Computed values

MACE-MPA-0 (machine-learned potential) run on HfZrTiNi4As3P in Pm, (001) in-plane biaxial strain of +2% finished: energy relative to the unstrained structure = 8.050 meV/atom, average in-plane stress (tensile positive) = 4.057 GPa
EAM (force field) run on TiTaNiCu2 in P4/nmm, (110) in-plane biaxial strain of -1.2% (remark: doubtful: it relaxed to a cell whose proportions differ from the given one's by over 8%) finished: energy relative to the unstrained structure = 3.149 meV/atom, average in-plane stress (tensile positive) = -3.068 GPa
GGA-PBEsol run on Cs3RhF6 in C2/m, uniaxially strained by -1% along [010] finished: energy relative to the unstrained structure = 0.185 meV/atom, σ (uniaxial, tension positive) = -0.224 GPa
GGA-PBEsol run on AuCuBr6 in R-3, -3% biaxial strain in the (0001) plane, other dimensions held finished: energy relative to the unstrained structure = 6.804 meV/atom, average in-plane stress (tensile positive) = -1.466 GPa
SevenNet-l3i5 (machine-learned potential) run on Mg4SnSe5 in R-3m, +3.38% shear strain between [0001] and [11-20] finished: energy relative to the unstrained structure = 2.529 meV/atom, τ = 1.076 GPa
SevenNet-l3i5 (machine-learned potential) run on Ba2IrAu in R3m, (0001) in-plane biaxial strain of +2.4% finished: energy relative to the unstrained structure = 14.57 meV/atom, average in-plane stress (tensile positive) = 2.325 GPa
PET-OMat-S (machine-learned potential) run on tetragonal CaTiO3 in I4/mcm, (001) in-plane biaxial strain of -4.5%, no out-of-plane cell relaxation finished: energy relative to the unstrained structure = 60.38 meV/atom, average in-plane stress (tensile positive) = -20.88 GPa
PET-MAD-S 1.6+D3(BJ) (machine-learned potential) run on WMoSSe2Te in P3m1, (0001) in-plane biaxial strain of +1% finished: energy relative to the unstrained structure = 2.595 meV/atom, average in-plane stress (tensile positive) = 1.943 GPa
GGA-PBEsol run on BaSrHfS4 in Cmmm, (001) in-plane biaxial strain of +0.5% finished: energy relative to the unstrained structure = 0.427 meV/atom, average in-plane stress (tensile positive) = 0.525 GPa
MACE-MPA-0 (machine-learned potential) run on Ti5TaSb2 in P-4m2, uniaxially strained by +1% along [001] finished: energy relative to the unstrained structure = 1.094 meV/atom, σ (uniaxial, tension positive) = 1.971 GPa
r²SCAN run on Ca4Mg4Si3Ge in I4mm, +1.5% biaxial strain in the (001) plane finished: energy relative to the unstrained structure = 3.099 meV/atom, average in-plane stress (tensile positive) = 1.426 GPa
r²SCAN run on CdHg3S4 in R3m, uniaxially strained by -1.2% along [11-20] finished: energy relative to the unstrained structure = 0.527 meV/atom, σ (uniaxial, tension positive) = -0.517 GPa
SevenNet-l3i5 (machine-learned potential) run on Cu2ZnSnS4 in Pmn21, -1.2% biaxial strain in the (010) plane finished: energy relative to the unstrained structure = 1.958 meV/atom, average in-plane stress (tensile positive) = -1.288 GPa
SevenNet-0 (machine-learned potential) run on CuFeS2 in I-4, uniaxially strained by +4.5% along [001] finished: energy relative to the unstrained structure = 3.386 meV/atom, σ (uniaxial, tension positive) = 1.401 GPa
SevenNet-l3i5 (machine-learned potential) run on Fe7Pd9 in I4/mmm, (110) in-plane biaxial strain of -0.5% (remark: not the ground state; doubtful: it relaxed to a cell whose proportions differ from the given one's by over 8%) finished: energy relative to the unstrained structure = 0.668 meV/atom, average in-plane stress (tensile positive) = -1.513 GPa
SevenNet-l3i5 (machine-learned potential) run on AgPtCuAl5 in P4mm, -0.75% uniaxial strain along [001] finished: energy relative to the unstrained structure = 0.166 meV/atom, σ (uniaxial, tension positive) = -0.466 GPa